Simulation summary

## Cu2Ge3O8 [C2/m, #12]
r²SCAN+U results
bulk modulus B: 166 GPa

## BaLaNiRuO6 [R3, #146]
r2SCAN results
formation energy: -2.28 eV per atom

## ZnGa(CN2)N [P3m1, #156]
r²SCAN+rVV10 results
formation energy: -0.28 eV per atom

## InCrMo2O6 [R3]
r²SCAN+U results
maximum on-site magnetic moment: 2.45 Bohr magnetons
spontaneous magnetization: 0.30 T
magnetic energy difference ΔE = E_other − EFM (lowest-energy other order): -115 meV per magnetic atom

## Rb5ZnGeBr3 [C2/c, #15]
r2SCAN results
net spin moment: 0.00 μB/atom

## Y3Fe4Rh2Ge2Si4 [I4/mmm, #139]
r2SCAN results
remark: the magnetic order is undecided
maximum on-site magnetic moment: 2.71 Bohr magnetons
spontaneous magnetization: 0.50 T
unsigned degree of spin polarisation at EF: 25 %
magnetic energy difference ΔE = E_other − EFM (lowest-energy other order): 2 meV per magnetic atom

## Na2CuSb [Cmcm]
HSEsol results
net spin moment: 0.00 μB/atom

## zinc-blende MgSe
r2SCAN results
ρ: 3.26 g/cm^3
energy relative to the most stable decomposition products: 5 meV/atom
atomisation energy per atom: 3.59 eV per atom
experiment: MgSe (phase not stated): cohesive energy = 662 kJ/mol, or 3.43 eV per atom (heats of formation); MgSe (rock salt, Fm-3m): density = 4.2 g/cm³